Simulation summary

As2Be2Ca4S3 (P-3m1) / r2SCAN+rVV10 / V/N 20.4 A^3/atom
MoSiC2 (R3m) / r²SCAN / G 166 GPa / Young's modulus 414 GPa
CrMoO4 (Cmmm) / r2SCAN+U / compression modulus 240 GPa
Mn4NbSi2 (P4_2/mnm) / r²SCAN / net spin moment 0.00 μB per atom
MnO4Sr3 (Pmn2_1) / r²SCAN / V/N 16.0 A^3/atom
Ge2NiO5 (P-1) / r2SCAN+U / crystal density 5.86 g/cm3 / energy above the convex hull of competing phases 55 meV atom⁻¹
AlAu4Sc2Zn (P-3m1), (10-13) facet / r²SCAN / work function φ 4.09 eV
Bi2Te (P-3m1) / G₀W₀@HSE06 with spin-orbit coupling / signed inversion gap at the G0W0 level (negative when bands are inverted) -0.79 eV / energy margin of the class assignment at the G0W0 level 0.02 eV / lasting inversion energy from one-shot GW 0.00 eV
CMn3V3 (Fd-3m) / r²SCAN / crystal density 6.58 g/cm3 / atomization energy per atom 4.67 eV atom⁻¹ / DOS at the Fermi level 0.512 per eV per atom
B20 CoGe / r²SCAN (remark: the crystal is unstable) / negative of the reaction energy (−ΔE_r) with solid S 1.06 eV per S atom
RbRa4B3N6 (Im-3m) / r²SCAN / net spin moment 0.00 μB per atom
O6SiSr2Ti (P2_1) / r²SCAN / V/N 13.4 A^3/atom